Simulation summary

WBC in No. 10, 1/1 superlattice / r2SCAN / average distance between B and its 3 nearest neighbours: 1.725 Å / average distance between C and its 3 nearest neighbours: 1.668 Å